Si(100)-(2×1), with one Br on each dimer atom, one impact of a neutral 5 eV H atom, incident along the normal, aimed at a point 0.1 Å from the highest Si atom, on a line that passes 0.77 Å from Br 2.1 Å above the top and 0.10 Å from Si at the top, slab at 0 K by r2SCAN meta-GGA (remark: not checked against measurements; a longer run might end differently; one trajectory, not a mean) => lasting energy change (of the relaxed slab holding the H and whatever left it, at rest, over the untouched slab and the free projectile) -0.95 eV